Simulation summary

Sr2Si3Al5 (No. 115); GAM (remark: doubtful: it relaxed to a cell whose proportions differ from the given one's by over 8%); formation energy: 0.2 eV per atom
PtNi5 (P-6m2), +1.5% biaxial strain in the (0001) plane, other dimensions held; r²SCAN; calculated band gap E_g: 0.0 eV
L12 FePd3 (Pm-3m), at 10 GPa; r²SCAN; magnetization M: 1.1 μB per atom; vs measured: FePd3 (Cu3Au type, Pm-3m) at ambient pressure: saturation moment per atom 1.09 μB (0 K, ordered state)
Sn2Ge2Te3Se5 (P1); PET-MAD-S 1.6 (machine-learned potential); polycrystalline transverse sound velocity: 1.468 km s⁻¹; θ_D from elastic constants: 153.4 K